Calculated properties

AlGaN$_2$ (space group P3m1, No. 156), neutral Al vacancy, 36-atom supercell, referenced to the pure elements by DFT (PBE) -> E$_{form}$ 8.78 eV
Al$_2$InN$_3$ (space group P6$_3$mc, No. 186), neutral Al vacancy (site 1 of 2), 36-atom supercell, referenced to the pure elements by DFT (PBEsol) -> E$_{form}$ 8.69 eV
WMoS4 (space group P-3m1), neutral Mo vacancy, 48-atom cell, from the pure elements by SevenNet-l3i5 (machine-learned potential) (remark: doubtful: it includes the strain energy of another functional's geometry) -> E$_{form}$ 4.75 eV
HfZrO4 (space group Pmmn), neutral Hf-on-Zr antisite, 48-atom cell, from the pure elements by DFT (PBEsol) (remark: doubtful) -> E$_{form}$ -0.30 eV
CsCl-type SiRu, neutral Si-on-Ru antisite defect, supercell of 32 atoms, under silicon-rich conditions by PET-OMAD-S (machine-learned potential) -> E$_{form}$ 1.94 eV
wurtzite BN, neutral B vacancy, supercell of 48 atoms, under boron-rich conditions by optB86b-vdW (remark: doubtful: it includes the strain energy of another functional's geometry) -> E$_{form}$ 8.07 eV
Ga$_3$InP$_3$As (space group P1, No. 1), neutral Ga vacancy (site 3 of 3), 32-atom supercell, referenced to the pure elements by r2SCAN meta-GGA -> E$_{form}$ 4.63 eV
In2Si2O7 (space group C2/m), neutral O vacancy (site 1 of 3), 33-atom cell, from the pure elements by DFT (PBE) -> E$_{form}$ 4.69 eV
Al$_6$TaTi (space group Cmmm, No. 65), neutral Al vacancy (site 2 of 3), 32-atom supercell, referenced to the pure elements by DFT (PBEsol) -> E$_{form}$ 2.78 eV
Ti$_3$GeO$_8$ (space group Pm, No. 6), neutral O vacancy (site 4 of 8), 24-atom supercell, referenced to the pure elements by MACE-MPA-0 (machine-learned potential) -> E$_{form}$ 3.82 eV
cubic In$_2$Ge$_2$O$_7$, neutral O interstitial, 44-atom supercell, referenced to the pure elements by r2SCAN+D3(BJ) -> E$_{form}$ 2.19 eV
3R-RhCuO$_2$, neutral Cu-on-Rh antisite defect, 28-atom supercell, referenced to the pure elements by DFT (PBE) -> E$_{form}$ 0.31 eV
Sn$_5$C$_4$Ge (space group Cm, No. 8), neutral Sn vacancy (site 5 of 5), 30-atom supercell, referenced to the pure elements by DFT-LDA (remark: doubtful: it includes the strain energy of another functional's geometry) -> E$_{form}$ 4.91 eV
zincblende InN, neutral N vacancy, supercell of 32 atoms, under nitrogen-rich conditions by PET-OMat-S (machine-learned potential) -> E$_{form}$ 0.95 eV
NiCo$_3$Si$_8$ (space group Cmmm, No. 65), neutral O interstitial, 24-atom supercell, referenced to the pure elements by AM05 (remark: doubtful: it includes the strain energy of another functional's geometry) -> E$_{form}$ -0.50 eV
ZnHgSeSO$_8$ (space group Pm, No. 6), neutral O vacancy (site 3 of 6), 24-atom supercell, referenced to the pure elements by DFT (PBEsol) -> E$_{form}$ 2.54 eV
GeSi$_4$C$_4$Sn (space group P3m1, No. 156), neutral C vacancy (site 1 of 4), 30-atom supercell, referenced to the pure elements by DFT-LDA (remark: doubtful: it includes the strain energy of another functional's geometry) -> E$_{form}$ -1.55 eV
GaAl3PAs3 (space group R3m), neutral Al-on-As antisite (next to 3 Al and 1 Ga), 32-atom cell, from the pure elements by DFT-LDA (remark: doubtful: it includes the strain energy of another functional's geometry) -> E$_{form}$ 2.88 eV
NiPS$_3$ (space group C2/m, No. 12), neutral Ni vacancy, 30-atom supercell, referenced to the pure elements by rVV10 -> E$_{form}$ 1.22 eV
SnGe$_3$SSe$_3$ (space group Pm, No. 6), neutral Sn vacancy, 32-atom supercell, referenced to the pure elements by PET-OMat-S (machine-learned potential) (remark: doubtful: it includes the strain energy of another functional's geometry) -> E$_{form}$ 1.32 eV
Nb3Ir (space group Pm-3n), neutral Nb-on-Ir antisite, 32-atom cell, Nb-rich by SevenNet-l3i5 (machine-learned potential) -> E$_{form}$ -0.21 eV
Al3InN4 (space group Pm-3m), neutral Al vacancy, 32-atom cell, from the pure elements by SevenNet-0 (machine-learned potential) -> E$_{form}$ 5.13 eV
TaCo2 (space group R-3m), neutral Co vacancy (site 2 of 2), under +1% of biaxial strain in the (111) plane, 24-atom cell, Co-rich by DFT (PBE) (remark: doubtful: it includes the strain energy of another functional's geometry) -> E$_{form}$ 2.07 eV
CoPt2NiSi4 (space group Pm), neutral Si vacancy (site 2 of 4), 32-atom cell, from the pure elements by r2SCAN meta-GGA -> E$_{form}$ 2.37 eV